First-principles data

clean (110) facet of W, reaction Mo(cht)(CO)3 → Mo(cht)(CO)2* + CO* (Mo(cht)(CO)3 = tricarbonyl(cycloheptatriene)molybdenum) at a full inhibitor layer of pyridine (bound by pyridine → C5H4N* + ½ H2; 4.7 per nm²), 1.48 nm² surface unit cell by r2SCAN+rVV10 (remark: not checked against measurements; a higher saddle may lie on the way; the inhibitors move aside, over an unknown barrier) → transition-state energy relative to the separated reactants 1.94 eV, transition-state energy relative to the adsorbed state 2.56 eV, change in transition-state energy due to the inhibitor (inhibited − uninhibited, most favorable site on each) 8.01 eV